Crystal & Symmetry & Case & Method & Remark & Result \\
\hline
reaction Mo((CH3)3CN)2(N(CH3)2)2(g) + 3 CH3CH(CH3)OH(g) → Mo(s) + 3 CH3C(CH3)O(g) + 4 CH3NCH2(g) + 4 CH4(g) & - & - & ωB97M-V with measured sublimation enthalpies & this method missed its lab check & enthalpy of reaction at 298 K 2.17 eV \\
gas-phase reaction P(OtBu)3 + NH3 → P(NH2)(OtBu)2 + tBuOH & - & - & r2SCAN-D4//PBE0-D3(BJ) & not checked against measurements & reaction enthalpy ΔHr at T = 298 K 33.2 kJ/mol \\
Ta3N5 & Cmcm & interstitial C & hybrid DFT (HSE06) & a lower state may be missing; this method missed its lab check & maximum stable charge state, q_max 4 e; lowest thermodynamically stable charge state -2 e \\
amorphous InGaZnO4 (cooled at 270 K/ps) & - & Zn atom (bonded to 4 O; 2.55 Å from the defect) at an O vacancy holding two H (charge +2; as one H on metal and a hydroxyl; the missing O was bonded to 2 In, 1 Ga and 1 Zn; nearest metals Ga at 1.7 Å, Zn at 2.2 Å, In at 2.3 Å, In at 2.3 Å and In at 3.7 Å) & LAK on r2SCAN geometries & such values missed their lab check; a learned potential made the glass & ⁶⁷Zn quadrupole coupling constant (C_Q) -36.8 MHz \\
β-Si3N4(0001) covered with NH2 (6.0 nm⁻²) and NH (6.0 nm⁻²) & - & band of the antisymmetric N-H stretch of weakly hydrogen-bonded NH2 bonded to Si (one mode per cell) at the reacting site before the step N-H* + SiH2I2 → N-SiH2I* + HI, 1.5 nm² cell & r2SCAN+rVV10 & - & mean internuclear distance r of the bonds taking part in the stretch 1.011 Å; interatomic force constant along the bond axis, from the Cartesian Hessian 41.9 eV/Å²; H···N hydrogen bond distance 2.24 Å \\
an isolated pair of neutral O and Ne atoms & - & lowest electronic state found, relative to the separate atoms & scalar-relativistic MP2 & not checked against measurements & pair interaction energy at an interatomic distance of 1.3 Å 4.966 eV; pair interaction energy at an interatomic distance of 1.4 Å 4.034 eV; pair interaction energy at an interatomic distance of 1.5 Å 3.292 eV; pair interaction energy at an interatomic distance of 1.6 Å 2.168 eV; pair interaction energy at an interatomic distance of 1.8 Å 0.925 eV; pair interaction energy at an interatomic distance of 2 Å 0.383 eV \\
MnP-type nickel monosilicide & - & vacancy–P defect pair (V_Si–P_Si), in the lowest form on its migration path & DFT (r2SCAN) & a rival form or path lies close; not checked against measurements & relaxation volume -4.7 Å^3 \\
wurtzite GaN with Zn on 12.5% of the cation sites and Zr on 12.5% of the cation sites & - & stress-free, one quasi-random Ga36Zn6Zr6N48 cell, uniform polarization reversal through the layered hexagonal structure & DFT (r2SCAN) & not checked against measurements & ferroelectric switching barrier 317.5 meV per formula unit; end-point energy difference of the switching path (final minus initial) at fixed dopant arrangement -3.8 meV per formula unit; half of the polarisation reversal 2P_s along the c-axis 123.1 μC/cm² \\
(101) surface of α-cristobalite SiO2 with Si-CH3 groups at a coverage of 4.9 nm⁻² & - & F atom (in ClF, which has no bond to the surface; bonded to Cl) of reacted ClF3 (split into ClF (with no bond to the surface), CH3F (with CH3 from the slab, with no bond to the surface) and F (on Si)), coverage 0.61 per nm² & PBEsol ΔSCF on r2SCAN+rVV10 geometries & not checked against measurements; other products may be lower; less sure, as electrons probably drifted into a level that the hole pulls down & ΔBE(F 1s) relative to the site-averaged value for F bonded to Cl in gas-phase ClF3 -1.20 eV \\
hafnium orthosilicate & No. 141 & H interstitial (H_i), net spin 0 μB at charge +1 and 1 μB at charge 0 & hybrid DFT (HSE06) & one charge is never the lowest (negative U); one vibration describes it poorly; from an extrapolated curve; such values missed their lab check & electron–phonon coupling strength (Huang–Rhys factor) in charge state 0, from the geometry of charge state +1 74 \\
SiMe3Cl adsorbed on Ge(100)-(2×1), with one OH and one H on each dimer, and every OH on the same side of the row & - & coverage 0.78 per nm², intact & r2SCAN+rVV10 & at best metastable, as a reacted form is lower in r2SCAN+rVV10 & adsorbate net charge from Bader analysis 0.02 e; VL shift upon adsorption -0.27 eV \\
surface reaction CH3CH(CH2)CH3* → CH3C(CH2)CH3* + H* on the Al-terminated γ-TiAl(110) surface & - & - & optB88-vdW//rev-vdW-DF2 & the same calculation in rev-vdW-DF2 missed its lab check & ETS − EIS, with the adsorbed reactant as initial state 0.94 eV \\